Task: estimate the transition-state theory on HSE06-D3(BJ)//r²SCAN+rVV10 result for the reaction N-H* + Hf(NEtMe)4 → N-Hf(NEtMe)3* + HNEtMe (Hf(NEtMe)4 = tetrakis(ethylmethylamido)hafnium) on AlN(0001) with 3/4 ML NH₂ and 1/4 ML NH₃ on the top-layer Al atoms (1.00 nm² cell, gas at 10 Pa) (remark: r2SCAN+rVV10 missed its lab check on sticking probabilities; crowded by its periodic images; the polar slab has an unscreened field).
Answer: log₁₀ of the net reaction rate per surface site (s⁻¹) at 150 °C, side reactions ignored -5.3, log₁₀ of the net reaction rate per surface site (s⁻¹) at 250 °C, side reactions ignored -5.2, log₁₀ of the net reaction rate per surface site (s⁻¹) at 350 °C, side reactions ignored -5.1 and log₁₀ of the net reaction rate per surface site (s⁻¹) at 450 °C, side reactions ignored -5.1

Task: estimate the r²SCAN+rVV10 result for the band of the bend of GaH bonded to three N (9 modes per cell) on GaN(0001), with H on three in four of the top Ga atoms (1.0 nm² cell) (remark: the slab has an unscreened polarization field).
Answer: intensity-weighted centroid of the harmonic frequencies 550 1/cm and harmonic wavenumber with deuterium substituted for hydrogen 390 1/cm

Q: What does HSE06 give for the point defect Ca_{Zr} in tetragonal zirconium dioxide (remark: the host's gap may be too narrow)?
A: The (0/2−) defect level above the top of the valence band is 1.44 eV and the (0/2−) defect level below the bottom of the conduction band is 4.30 eV.

Task: estimate the rev-vdW-DF2 result for an ordered monolayer of the phosphonic acid C11H23O3P (R-PO(OH)2 → RPO3H* + H*, R = undec-10-enyl, H* on a surface anion) on adsorbate-free monoclinic HfO₂(-111) surface (2.29 molecules per nm², 1 per cell) (remark: this kind of calculation missed its lab check; such tilts were far too large; protons moved, so the layer isn't quite the equation's product).
Answer: tail-group tilt (from surface normal) 68 deg

Task: estimate the PBEsol ΔSCF on r²SCAN+rVV10 geometries result for an I atom (bonded to 2 Ru of the surface; one of 3 alike) of reacted SiI4 (split into ISi (on Ru) and 3 × I (on Ru)) on clean RuAl(110) slab (coverage 1.00 per nm²) (remark: not checked against measurements; other products may be lower).
Answer: I 3d5/2 binding energy plus the adsorbate-free surface's work function minus the 3d5/2 binding energy of I bonded to Si in gaseous SiI₄ -2.04 eV

Task: estimate the RPBE result for 2-atom iridium cluster on the (111) surface of rhodium (lowest form found, unreacted with the surface) (remark: the same calculation in r2SCAN+rVV10 missed its lab check).
Answer: Eb = [n E_adatom/slab − E_cluster/slab − (n − 1) E_slab]/n 0.43 eV, ΔE for detaching one adatom to infinite separation on the surface 0.86 eV, energy per atom above the bulk-metal reference 1.65 eV and average binding energy per atom of the supported cluster, free-atom reference (positive = bound) 4.87 eV

Task: estimate the r²SCAN-D4/SMD//B3LYP-D4 with 12 explicit outer waters result for the substitution step from [HfF₃(OH)(H₂O)₂] + HF to [HfF₄(H₂O)₂] + H₂O in water (remark: not checked against measurements, and ωB97M-V/SMD's mean absolute error on binding constants is 1.8 log units).
Answer: log K at 25 °C 3.7

Q: What does HSE06-D3(BJ) on r²SCAN+rVV10 geometries give for a bilayer of H-MoSTe (S-Mo-Te from the bottom) on MoSe2 midway between AbA BaB and AbA CbC stacking (sites lettered from the bottom, anions in capitals, strained to a common lattice) (remark: not checked against measurements)?
A: The potential step ΔV (upper minus lower vacuum) is 1529.5 mV.

Task: estimate the r²SCAN result for an O atom (bonded to 4 In; 3.09 Å from the defect) at interstitial H (charge +1; as a hydroxyl; nearest metals In at 2.6 Å, Zn at 2.6 Å, In at 2.7 Å, In at 2.9 Å and In at 3.0 Å) in amorphous In-Zn mixed oxide with a molar In-to-Zn ratio of 1:1 (remark: such values missed their lab check; a learned potential made the glass; includes a lasting rearrangement of the glass).
Answer: ¹⁷O quadrupolar coupling constant C_Q -2.57 MHz and η (EFG) 0.33

Q: What does a mean-field microkinetic model on rev-vdW-DF2 (worse than guessing on published processes) give for thermally activated (plasma-free) ALD of TaSi₂ on TaSi₂(10-12) with Si termination, half-cycles in the order Ta(CH₃O)₅, SiH₃N(CH₃)₂ (doses: 10 Pa for 2 s then 100 Pa for 10 s, with 5 s purges) (remark: this model missed its lab check; growth from the precursor alone may be false; the model has no sink for the precursor's carbon, so any that stays limits growth; saturation is unsure, as dense layers rebuild the surface; no growth of TaSi2, with solid SiC favoured; that may be false, as this functional puts deposition too far uphill)?
A: The net number of Si atoms deposited per unit area per cycle at 200 °C is 0.00 atoms/nm² and the net number of Ta atoms deposited per unit area per cycle at 200 °C is 0.00 atoms/nm².

Q: What does r²SCAN+rVV10 give for AsH₃ on O-terminated TiN(111), with 1 ML O in the next-layer N sites and 1/3 of the O atoms capped by H (coverage 1.08 per nm², intact) (remark: an idealized termination)?
A: The shortest non-bonded adsorbate As to surface H distance is 2.54 angstrom and the largest change in arsenic-hydrogen bond length on adsorption is -0.006 angstrom.

Q: What does rev-vdW-DF2 give for the NH₃ + Br → NH₂ + HBr reaction with all species adsorbed on Al/Sc-terminated Al₃Sc(111) (remark: this method missed its lab check)?
A: The activation energy relative to the separately adsorbed reactants is 1.59 eV.

Task: estimate the r²SCAN+rVV10 result for the reaction O-H* + Si2Cl6 → O-SiCl3* + SiHCl3 on methylated a-SiO₂ representing SiOCH, with surface densities of 2.8 nm⁻² for Si-CH₃ and 1.4 nm⁻² for OH (1.45 nm² cell) (remark: one patch of a glass that a learned potential made; the slab may have a lower form).
Answer: dTS(H–Si) of the bond formed in the reaction 2.11 angstrom, dTS(Si–O) of the bond formed in the reaction 1.76 angstrom, O–H separation at the saddle point for the bond that breaks 1.06 angstrom, interatomic Si–Si distance at the TS for a bond that breaks 2.97 angstrom and lower bound on the magnitude of the imaginary vibrational frequency at the transition state 435 1/cm

Q: What does HISS give for Ag on Si's site in 4H-SiC (P63mc) (on the hexagonal site of Si, net spin 1 μB at charge -2 and 0 μB at charge -3, in a metastable form at charge -3) (remark: this method missed its lab check)?
A: The (2−/3−) defect level above the top of the valence band is 2.82 eV and the (2−/3−) defect level below the bottom of the conduction band is 0.86 eV.

Task: estimate the rev-vdW-DF2//r²SCAN+rVV10 result for the removal of one surface atom as AlF3(g) on HF-treated amorphous Al₂O₃ (bare before treatment, 5.4 HF/nm² adsorbed) (1.11 nm² cell) (remark: not checked against measurements; a rebuilt layer, which a real surface needn't reach; an upper bound; one patch of a glass that a learned potential made; the slab may be too thin).
Answer: ΔE_removal at the most favorable site found, with any ligands drawn from the surface 4.99 eV

Task: estimate the PBE0-D3(BJ)/SMD//B3LYP-D4 result for the attack of H₃PO₄ in water that splits the Ga–N bond of [Ga(OH)₃–NH₂]⁻ (an anionic cluster modeling GaN in an alkaline environment) (3 further explicit waters, etchant at 1 mol/L, a path on which the metal first binds the new group) (remark: this method missed its lab check; includes the metal's uptake of water; the metal may hold too few waters).
Answer: ΔG of the reactant complex vs. separated reactants (25 °C) -95.6 kJ mol⁻¹, ΔG of TS1 for Ga-O bond formation at 25 °C with respect to the separate reactants -80.6 kJ mol⁻¹, Gibbs energy with respect to the infinitely separated reactants of the intermediate with the bond intact and a new group other than water coordinated to the metal at 25 °C -109.8 kJ mol⁻¹, G(TS2) − G(separated reactants) for the Ga–N bond-breaking step at 25 °C -70.9 kJ mol⁻¹ and free energy of the product complex with respect to the isolated reactants at 25 °C -106.1 kJ mol⁻¹

Q: What does HSE06 give for an O_{P}-P_{In} pair in zinc-blende indium(III) phosphide (F-43m, no. 216) (in its lowest form at each charge)?
A: The ΔE^f (q = +3, EF = Ev, hydrostatic, ΔV/V0 = -1.5%) is 21 meV, the ΔE^f (q = +3, EF = Ev, hydrostatic, ΔV/V0 = +1.5%) is -34 meV, the ΔEf at -2% biaxial strain in the (001) plane, lowest-energy defect orientation, q = +3, EF = E_VBM is 208 meV, the ΔEf at +2% biaxial strain in the (001) plane, lowest-energy defect orientation, q = +3, EF = E_VBM is 309 meV, the formation enthalpy change of the defect in charge state +3 with uniaxial loading along [110] to -1% strain, preferred orientation, Fermi energy at the valence-band edge is 135 meV and the formation enthalpy change of the defect in charge state +3 with uniaxial loading along [110] to +1% strain, preferred orientation, Fermi energy at the valence-band edge is 59 meV.

Task: estimate the scalar-relativistic r²SCAN result for the tungsten–mercury neutral-atom pair in isolation (lowest electronic state found).
Answer: E(next) − E(lowest) for the electron configurations found at R = 0.5 Å 0.27 eV, E(next) − E(lowest) for the electron configurations found at R = 0.6 Å 0.27 eV, E(next) − E(lowest) for the electron configurations found at R = 0.8 Å 0.13 eV, E(next) − E(lowest) for the electron configurations found at R = 0.9 Å 0.35 eV, E(next) − E(lowest) for the electron configurations found at R = 1 Å 0.53 eV and E(next) − E(lowest) for the electron configurations found at R = 1.1 Å 0.50 eV

Task: estimate the PBE0-D3(BJ)/SMD//B3LYP-D4 result for the SiON wet-etch step in which OH⁻ cleaves the Si-N bond of the model cluster Si(OSiH₃)₂(OH)-NHSiH₃ in water (3 further explicit waters, etchant at 1 mol/L, associative path) (remark: this method missed its lab check; ωB97M-V's Si-N barriers are far below those from measured etch rates).
Answer: overall free-energy barrier ΔG‡ (25 °C, largest climb from the reactants or any earlier minimum) 50.6 kJ mol⁻¹ and log10 of the per-bond transition state theory rate in s⁻¹ at 25 °C in 1 M etchant 3.9

Q: What does RPBE//rev-vdW-DF2 give for dissociation of adsorbed SiC into C* and Si* on Ru(10-15) (remark: not checked against measurements)?
A: The reaction energy relative to isolated adsorbed species, without coadsorbate interactions is -0.97 eV.

Q: What does optB88-vdW//rev-vdW-DF2 give for the reaction cyclo[C(CC)CCHCHCH]* → CCHCHCHCCC* on Al/Co-terminated CoAl(110) (remark: the same calculation in rev-vdW-DF2 missed its lab check)?
A: The intrinsic activation energy of the surface step, from the adsorbed reactant is 0.84 eV.

Q: What does PBEsol give for W-site Si at the symmetric tilt grain boundary with (112) boundary plane and [1-10] tilt axis in C11b WSi₂ (one antisite atom per 0.82 nm²) (remark: not checked against measurements)?
A: The Rice-Wang embrittlement energy per antisite atom, negative if embrittling, antisite atom at the most stable site of either fracture surface is -1.63 eV.

Q: What does r²SCAN give for an extra Cu atom in organosilicate glass (SiCOH) with CH2 as a quarter of its bridges (charge -1, mean over cells' lowest sites) (remark: the glass is a bond-switching model)?
A: The Bader charge on the Cu atom is 0.24 e and the total spin moment of the cell is 0 μB.

Q: What does ωB97M-V/SMD//B3LYP-D4 give for the reaction in which H₂O₂ oxidizes the Si-Si bond of the silicon model cluster SiH₂(OH)-Si(SiH₃)₃ in water (3 further explicit waters, etchant at 1 mol/L, multistep oxidation) (remark: this method missed its lab check; the change with temperature is unreliable)?
A: The overall free-energy barrier ΔG‡ (80 °C, largest climb from the reactants or any earlier minimum) is 97.0 kJ mol⁻¹ and the log10 of the per-bond transition state theory rate in s⁻¹ at 80 °C in 1 M etchant is -1.5.

Q: What does optB88-vdW//rev-vdW-DF2 give for the reaction SiI3N(C(CH3)(NCH(CH3)2))(CH(CH3)2)* → iPr-amd* + SiI3* on Si-terminated CoSi2(111) (iPr-amd: N,N'-diisopropylacetamidinate) (remark: the same calculation in rev-vdW-DF2 missed its lab check; a lower, chelated state may have been missed)?
A: The intrinsic activation energy of the surface step, from the adsorbed reactant is 2.03 eV.

Q: What does transition-state theory on r²SCAN+rVV10 give for the reaction Si-C + HF → Si-F + H-C of one molecule with one Si-C bond in hydrogenated amorphous silicon carbide (SiC:H) with 42% H (modelled as Si40C44H60) (at one 1.9 Å bond picked for a low transition state, with the attacked Si bonded to 4 C, and the leaving C to 4 Si at angles of 86°, 121° and 122° to the bond) (remark: not checked against measurements; the glass is a bond-switching model; no tunnelling or back reaction)?
A: The log10(A/s⁻¹) at 25 °C (ZPE term included in A) is 13.5, the log10 of the first-order rate constant in s⁻¹ at 400 °C for a molecule adjacent to the bond is 5.7, the log10 per-bond rate (s⁻¹, equilibrated with 1 bar of gas, 400 °C) is 1.9, the log10(A/s⁻¹) at 400 °C (ZPE term included in A) is 12.8, the log10 of the first-order rate constant in s⁻¹ at 900 °C for a molecule adjacent to the bond is 8.5 and the log10 per-bond rate (s⁻¹, equilibrated with 1 bar of gas, 900 °C) is 3.5.

Q: What does r²SCAN give for an O atom (bonded to 1 In and 2 Zn at 1.87 to 2.05 Å) in InGaZnO₄ in a low-density amorphous state at 4.75 g/cm³ (defect-free, quenched sample 3) (remark: such values missed their lab check; a learned potential made the glass)?
A: The ¹⁷O quadrupolar coupling constant C_Q is 5.14 MHz and the η (EFG) is 0.10.

Task: estimate the LAK + Boltzmann transport with a constant relaxation time result for MgIr₃Si₇ (R-3c, no. 167) (r2SCAN structure) (remark: the same calculation in r2SCAN missed its lab check on Hall coefficients for a constant mean free path).
Answer: ordinary RH at 295 K (H ∥ a, low-field limit, negative if electron-like) 8.28 ×10⁻¹⁰ m³/C, normal Hall coefficient at 295 K in a weak magnetic field parallel to c (negative for n-type conduction) 9.74 ×10⁻¹⁰ m³/C and directional mean of the ordinary Hall coefficient for ωcτ ≪ 1 at 295 K (RH < 0 for electrons) 8.76 ×10⁻¹⁰ m³/C

Task: estimate the LAK + Landauer transport result for grain-boundary Ti in fcc Cu (Σ13 symmetric tilt, plane (431), axis [-111]) (substituting for Cu, 3.07 solute atoms per nm²) (remark: the same calculation in r2SCAN missed its lab check on pure metals' clean boundaries; may not be converged).
Answer: increase in resistance-area product over the clean boundary 0.333 fΩ m², RA product 0.480 fΩ m², mean reflection coefficient for electrons 35.6 % and area-normalised Landauer conductance, G/A 0.7426 ×10¹⁵ S/m²

Q: What does ωB97M-V//r²SCAN+rVV10 give for the reaction In(HCOO)2* + F* → In vacancy + InF(HCOO)2(g) at a top In atom (originally bonded to 3 O and 3 F) on fluorinated bixbyite In2O3(111), with 3.4 F per nm² (1.78 nm² cell) (remark: not checked against measurements; a state may be metastable)?
A: The desorption energy of the volatile etch product is 5.78 eV.

Q: What does r²SCAN give for an O atom (neighbours Ga at 1.84 Å (which has 4 O), Ga at 1.91 Å (4 O), Zn at 2.15 Å (4 O); 1.6 Å from the defect) at an O vacancy (charge +1; the missing O was bonded to 3 Ga; nearest metals Ga at 1.6 Å, Ga at 2.0 Å, Ga at 2.1 Å, Zn at 3.1 Å and Ga at 3.1 Å) in amorphous Ga-Zn oxide (Ga:Zn = 5:1) (remark: a learned potential made the glass; this form is never the stable one in HSE06)?
A: The s-like net spin within the atom's PAW radius is 0.006 electrons and the p-projected spin density integrated over the atomic PAW sphere is 0.047 electrons.

Q: What does harmonic transition-state theory on rev-vdW-DF2 give for the decomposition of surface-bound CH₃N(CH₂)CH₂CH(CH₃)O to surface-bound CH₃N(CH)CH₂CH(CH₃)O and hydrogen adatom on Ni(111) (remark: this method missed its lab check on barriers)?
A: The decadic logarithm of the forward rate coefficient in s⁻¹ at 200 °C is 8.0, the decadic logarithm of the forward rate coefficient in s⁻¹ at 300 °C is 8.9, the decadic logarithm of the forward rate coefficient in s⁻¹ at 400 °C is 9.6 and the log10(k_rev/s⁻¹) at 300 °C, per site at unit coverages is 6.1.